Simulation summary

Crystal & System & Method & Remark & Separation between the Al under attack and the departing N [Å] & Al–N_mol distance at the attacked Al [Å] & Separation of the migrating hydrogen from the molecule-derived nitrogen [Å] & Separation between the departing nitrogen and the hydrogen being transferred [Å] \\
\hline
glassy Al$_3$O$_3$N & reaction Al-N + NH3 → Al-NH2 + H-N of one molecule with one Al-N bond, at one 1.88 Å bond picked for a low transition state and for a low product, with the attacked Al bonded to 4 O and 1 N, and the leaving N to 4 Al at angles of 89°, 109° and 110° to the bond, in the product & r²SCAN+rVV10 & a learned potential made the glass; other bonds change too; the attacked bond doesn't fully break & 1.99 & 1.97 & 2.65 & 1.02 \\